Calculated properties

Formula  Case  Functional  Remark  Result
perovskite polymorph of LaLuO₃  (110) film, 0% epitaxial strain, P-1 phase, pseudocubic a ≤ b, monodomain, at constant strain and T = 0 K  LDA  not checked against measurements  average static dielectric constant 29.8; out-of-plane static κ 31.4; static dielectric constant along a 35.1; zero-frequency dielectric constant for E ∥ b 27.2; zero-frequency relative permittivity for E ∥ c 27.1
polar orthorhombic (Pca21) ZrO2 with Si on 3.12% of the cation sites and Sn on 3.12% of the cation sites  stress-free, one quasi-random Zr30SiSnO64 cell  HSE  -  one third of the trace of the static dielectric tensor at fixed strain 25.9; static dielectric tensor component ε11 at fixed strain, with 1 along the long axis a 20.0; constant-strain static dielectric constant, b-axis component 27.8; ε33^S (static, polar axis c) 29.9